DFT results

Calculations on the O atom (of those within 4 Å) whose 1s level changes most at an O vacancy (charge +2) in amorphous InGaZnO4 with a low mass density of 5.24 g cm⁻³ with r²SCAN with a full core hole (remark: such values missed their lab check; a learned potential made the glass; some sites aren't minima in HSE06; most sites include a lasting rearrangement of the glass) yield an O K-edge onset shift relative to the same atom without the defect, averaged over the 3 sites bonded to 1 Ga and 2 Zn of -0.65 eV, an O K-edge onset shift relative to the same atom without the defect, averaged over the 3 sites bonded to 2 In and 1 Ga of -0.15 eV, a mean change in the O K-edge absorption threshold of each atom on introducing the defect, over the 3 O atoms bonded to 2 In, 1 Ga and 1 Zn of -0.16 eV, an O K-edge onset shift relative to the same atom without the defect, averaged over the 4 sites bonded to 2 In and 1 Zn of -0.28 eV, an O K-edge onset shift relative to the same atom without the defect, averaged over the 3 sites bonded to 2 In and 2 Zn of 0.29 eV and a mean change in the O K-edge absorption threshold of each atom on introducing the defect, over the 5 O atoms bonded to 1 In, 1 Ga and 1 Zn of 0.08 eV. Calculations on an O atom (neighbours Ga at 1.88 Å (which has 4 O), In at 2.13 Å (5 O), In at 2.23 Å (5 O), In at 2.53 Å (6 O); 1.82 Å from the defect) at an O vacancy (charge +2; the missing O was bonded to 1 In and 2 Ga; nearest metals Ga at 2.1 Å, Ga at 2.2 Å, In at 2.3 Å, Ga at 3.2 Å and In at 3.5 Å) in a-InGaO (In:Ga = 2:1) with r²SCAN with half a core hole (remark: such values missed their lab check; a learned potential made the glass) yield an oxygen K-edge absorption threshold shift ΔE relative to the same atom in the absence of the defect of 0.57 eV and a change in oxygen K-edge X-ray absorption centroid energy from that of the same atom without the defect of -0.36 eV.